First-principles data

The (Vac_Si–F_C) defect complex in 4H-SiC (4H polytype, charge 0, C1 but nearly Cs symmetry) was studied in r²SCAN, where its average F–Si bond length over 2 bonds to the defect F equals 1.913 Å and its total spin magnetic moment equals 1 μB.